Computed values

According to RPA@r2SCAN, lithium hexafluorotantalate (Fm-3m) has a formation enthalpy of -3.33 eV atom⁻¹.
According to PET-OMAD-S (machine-learned potential), magnesium cadmium selenide (MgCd3Se4) (Cm) has a B_0 of 50 GPa.
At the HSE06+BSE level, hafnium silicate (I41/amd) shows an E_b (lowest direct exciton) of 0.999 eV, an E_opt (first bright exciton) of 6.184 eV and a refractive index n at 589 nm with electron-hole interaction of 2.025.
At the hybrid DFT (HSE06) level, scandium tin selenide (Sc2SnSe4) (Fd-3m) shows a theoretical smallest valence-to-conduction band gap at the same k-point of 1.392 eV.
At the DFT (r2SCAN) level, ZrTi3C2 (Pm) shows a theoretical band gap E_g of 0.00 eV.
According to rVV10, tin lead oxide (Sn5PbO8) (P-1) (remark: doubtful) has an effective mass of electrons of 0.93 m_0.
According to PET-OMAD-S (machine-learned potential), CaMgZnWO6 (R3) has a B_0 of 137 GPa.
According to r2SCAN+D4, Cd2Zn3S2Se3 (R3m) has an effective mass of electrons of 0.14 m_0.
According to hybrid DFT (HSE06), copper scandium gallium sulfide (Cu2ScGaS4) (I-4) has a theoretical smallest valence-to-conduction band gap at the same k-point of 2.832 eV.
According to MS0, potassium thallium fluoride (KTl3F4) (Pm) has a hole effective mass (harmonic mean over directions) of 1.032 m_0.
According to DFT (r2SCAN), barium hafnium selenide (BaHfSe3) (P-1) has a theoretical band gap E_g of 0.47 eV.
At the hybrid DFT (HSE06) level, the Nb-Ag compound Nb8Ag (I4/mmm) (-0.5% biaxial strain parallel to (001)) shows a density of states N(E) averaged over approximately E_F ± 0.2 eV of 0.761 states/eV per atom, an E(ε) − E(0) of 0.658 meV/atom and an avg. in-plane stress (+ = tension) of -1.221 GPa.